## sublimation Rh2(C11H19N2)4(s) → Rh2(C11H19N2)4(g) (C11H19N2 has SMILES CC(C)(C)c1cc(C(C)(C)C)[n-]n1), molecular crystal, space group C2/c, Z = 2 in the primitive cell
rev-vdW-DF2 results
remark: this method missed its lab check on differences between like compounds; probably too high, as the crystal has no thermal expansion or disorder
sublimation entropy ΔS_sub at 298 K and 1 bar: 252 J/(mol K)

## single Bi adatom on bare CoSi2(111), ending in a Si-Co-Si trilayer
r2SCAN+rVV10 results
remark: this method missed its lab check on metal adatoms
E_ad, free-atom reference (negative for exothermic adsorption): -3.801 eV

## corundum-type Ga₂O₃, W_Ga, charge state +3
DFT-HSE06 results
on-site spring constant k_min of tungsten in the most compliant direction: 40.5 eV/Å²
middle eigenvalue of the on-site force-constant matrix of W: 47.5 eV/Å²
W self-force constant along the stiffest principal axis: 47.5 eV/Å²

## bixbyite indium oxide (Ia-3), erbium on the indium site, In(C2) site, q = +2, without phonon-carrier scattering, n_def = 1e20 cm⁻³
HSE06 (partly with r2SCAN force constants) + T-matrix and Boltzmann transport results
remark: the same calculation in r2SCAN missed its lab check on dopants that give free carriers; the defect's scattering is probably a little low
κ_L reduction at 300 K: 16 %
thermal resistivity increment ΔW (300 K): 15 m K/kW

## an O vacancy with added N near the interface of amorphous SiO2 on amorphous InGaZnO4, 1.3 Å into the amorphous InGaZnO4 from interface 1
DFT-HSE06 results
remark: one site in one model; a metastable level; the glass itself may hold the carrier; the passivant doesn't stay bonded at the defect; includes a wider rearrangement of the stack; an unsure charge correction; this method missed its lab check
thermodynamic transition level ε(+5/+4) relative to the valence band maximum of amorphous InGaZnO₄: 2.00 eV

## H interstitial (H_i) near the interface, m-ZrO₂(001) on a-SiO₂, on the a-SiO₂ side, 6.8 Å from interface 2, bonds: 1 O at charge +1, 1 Si at charge -1
DFT-r2SCAN results
remark: one site in one model; its depth differs with its charge; the same calculation in HSE06 missed its lab check
defect level (+1/-1) measured from the valence band edge of monoclinic ZrO₂: 3.51 eV

## initially bare In0.5Ga0.5As(110), after adsorbing 5.5 Cl per nm², reaction Cl(g) → Cl(surface), 1.46 nm² cell
RPBE//r2SCAN+rVV10 results
remark: r2SCAN+rVV10 missed its lab check on metals; a rebuilt layer, which a real surface needn't reach; the alloy is an ordered stand-in
mean ΔE_rxn from zero up to this coverage: -2.81 eV

## OH-terminated amorphous SiO₂ (4.1 OH nm⁻²), Cl atom (in Cl3Nb; bonded to Nb; accepting an H bond from O; Cl-Nb 2.37 Å) of the adsorbed product of the step O-H* + O-NbCl4* → (O)2NbCl3* + HCl (earlier: NbCl5 binds at O-H and loses Cl as HCl), 0.69 nm⁻² coverage
r2SCAN+rVV10 results
remark: one small patch, and a learned potential made the glass; the surface is metastable, as it has a lower form; the product may have lower forms
H-bond distance as acceptor, measured to the H on the donor O: 2.58 angstrom
height z (z = 0 at the top heavy atom of the adsorbate-free surface): 2.0 angstrom

## encounter complex in the gas-phase protolytic reaction of Ti(NH₂)Br₃ with NH₃ yielding Ti(NH₂)₂Br₂ and HBr, singlet spin state
PBE0-D3(BJ)//ωB97X-D3(BJ) results
remark: not checked against measurements
relative enthalpy at 298 K (vs. separated reactants): -67.2 kJ/mol

## m-ZrO₂ (111) slab in vacuum (P21/c, 6 cation layers), bare, 1 Ge_Zr per 49 Å² cell, dopants in the second cation layer
r2SCAN+rVV10 results
remark: not checked against measurements
E_sol (from rutile GeO₂, releasing m-ZrO₂): 0.743 eV per Ge
dopant-induced shift in the vacuum-level step ΔE_vac (dopant side minus far side): 0.13 eV

## gaseous Fe(CO)3(OH2), name: aquatricarbonyliron
ωB97M-V//ωB97X-D3(BJ) results
remark: not checked against measurements; unsure, as CCSD(T) disagrees; the double hybrid and the other functionals disagree; a ground state's spin is unsure
VDE (anion optimizes to a loose complex of fragments): 2.31 eV

## sapphire (Al₂O₃), v_O-N_O associate, total spin moment of 1 μB in the +2 charge state and 0 μB in the +1 charge state, with a metastable structure in the +1 charge state
DD-r2SCAN results
remark: such values missed their lab check
photoluminescence linewidth at 0 K for recombination of a conduction-band electron with the defect in charge state +2: 0.80 eV
PL FWHM (0 K, hole capture, initial charge +1): 0.80 eV